Computed values

SG4 predicts that CaPdAl6 (P4/mmm) has a volume of 19.1 Å³/atom.
DFT-PBEsol gives Ga5Sb3N6As2 (P3m1) (at the lattice parameters of Ga5Al3N6As2) a nearest-neighbor distance averaged over all atoms of 2.003 Å and an average distance from the Sb site to its first coordination shell of 2.183 Å.